Simulation summary

DFT (PBEsol) run on IrNi [R-3m] finished: DOS within ~0.4 eV of EF = 1.471 states/eV per atom
r2SCAN+rVV10 run on tetragonal CoGa8Y2 [P4/mmm] finished: DOS within ~0.4 eV of EF = 0.320 states/eV per atom
DFT-LDA run on hexagonal N6Ta5 [P63/mcm] (remark: doubtful) finished: DOS within ~0.4 eV of EF = 0.276 states/eV per atom
r2SCAN meta-GGA run on TaMo3S8 [P-6m2], +3% biaxial strain in the (0001) plane finished: DOS within ~0.4 eV of EF = 0.178 states/eV per atom
DFT (PBE) run on monoclinic Al3CoIr2 [C2/m] (remark: doubtful) finished: DOS within ~0.4 eV of EF = 0.327 states/eV per atom, spin polarization P close to the Fermi level = 16.17 %
DFT (PBE) run on cinnabar-phase HgSe finished: DOS within ~0.4 eV of EF = 0.351 states/eV per atom
DFT (PBE) run on W5Ge3 [P63/mcm], +0.5% biaxial strain in the (10-10) plane finished: DOS within ~0.4 eV of EF = 0.686 states/eV per atom
DFT (PBE) run on orthorhombic CoMnPdPt [Pmm2] finished: DOS within ~0.4 eV of EF = 1.043 states/eV per atom, maximum local spin moment = 3.618 μB